Calculated properties

orthorhombic BaPdS2 (space group Cmcm) by hybrid DFT (HSE06) => theoretical minimum direct band gap 1.493 eV
hexagonal CrAl3(0001) surface (space group P6_3/mmc), thickness t = 6.8 Å by PBEsol+SOC => electronic DOS in a window of about ±0.2 eV centered on the Fermi energy 0.683 states/eV per atom, highest spin magnetic moment among all atomic sites 2.025 μ_B, magnitude of the largest atomic orbital magnetic moment 0.011 μ_B
trigonal CdZn2S3(10-10) surface (space group P31m), thickness t = 17.5 Å by BLYP+D3 => ionization energy 5.47 eV
trigonal Mg2Ag3In (space group P-3m1) by DFT (r2SCAN) => electronic DOS in a window of about ±0.2 eV centered on the Fermi energy 0.226 states/eV per atom
WRh3 (space group P63/mmc), Pd substituting for W, 1 in 6 by DFT (LDA) => electronic DOS in a window of about ±0.4 eV centered on the Fermi energy 0.913 states/eV per atom
orthorhombic VSe (space group Cmcm) by DFT-PBEsol => highest spin magnetic moment among all atomic sites 2.001 μ_B
orthorhombic Li2RuSnO6(1 0 0) surface (space group Pnn2), thickness t = 7.4 Å by hybrid DFT (HSE06) => magnetization M 0.13 μ_B/atom
tetragonal RuIr5(1 1 0) surface (space group P4/mmm), thickness t = 7.6 Å by r2SCAN+SOC (remark: doubtful: it includes the strain energy of another functional's geometry) => surface energy σ 3.17 J m⁻²
tetragonal Ti5GaSb2 (space group I4/mcm), neutral gallium on the titanium site (GaTi) (6-fold site), vs. pure elements, 32 atoms/cell by DFT (LDA) (remark: doubtful: it includes the strain energy of another functional's geometry) => defect formation energy 1.36 eV
tetragonal Pb3O4 (space group P4_2/mbc), chromium on the lead site (CrPb) (6-fold site), on 1 of 12 sublattice sites by MS1 => cell spin magnetic moment 2 μ_B, highest spin magnetic moment among all atomic sites 1.972 μ_B
monoclinic ZnMoO4 (space group P2/c), lead on the zinc site (PbZn), on 1 of 8 sublattice sites by r2SCAN+SOC => substitution energy E_sub 1.95 eV
triclinic Ba2Sr4Te5S (space group P-1) by DFT-PBEsol => bulk modulus 36 GPa